First-principles data

1. HfFe4Sn (F-43m): r2SCAN meta-GGA volume-normalized absorption cross section of a small nanosphere in water (400–700 nm) 13 μm²/μm³, volume-normalized absorption cross section of a small nanosphere in water (700–1350 nm) 3.5 μm²/μm³